Q: What does r²SCAN+rVV10 give for the reaction NH3(g) → NH2* + H* (dissociative adsorption) at neighbouring atoms of two dimers in one row (bare Si and bare Si) on clean silicon (001) surface with a 2×1 reconstruction (2.36 nm² surface cell) (remark: not checked against measurements)?
A: The adsorption energy before reaction (negative if bound) is -1.66 eV.

Q: What does rev-vdW-DF2//r²SCAN+rVV10 give for the reaction O-Hf(NEtMe)3* + H2O2 → O-Hf(NEtMe)2(OOH)* + HNEtMe (co-reactant's ligand exchange; following O-H* + Hf(NEtMe)4 → O-Hf(NEtMe)3* + HNEtMe; the grafted Hf is bonded to one O and one OH of the surface) on α-cristobalite SiO2(101) with 4.9 single silanols per nm² (1.63 nm² cell) (remark: not checked against measurements)?
A: The adsorption energy before reaction (negative if bound) is -0.75 eV, the reaction energy (from the separated reactants to the separated products) is -0.57 eV, the reaction energy (from the separated reactants to the separated products, at the best site found) is -1.01 eV, the reaction energy (from the separated reactants to the adsorbed products, before desorption) is -1.19 eV and the desorption energy of the gaseous product is 0.62 eV.